DFT results

1. Mo-Cu compound Mo4Cu3 (Fmmm), +3.6% uniaxial strain along [001], other dimensions held: r2SCAN density of states within about 0.2 eV of the Fermi level 0.632 states/eV per atom, uniaxial stress, positive in tension 9.345 GPa
2. diplatinum silicide (P63/mmc): WC (remark: doubtful: it includes the strain energy of another functional's geometry) energy of formation -0.5 eV per atom [expt.: Pt2Si (I4/mmm): formation enthalpy -213.4 kJ/mol, or -0.73719 eV/atom]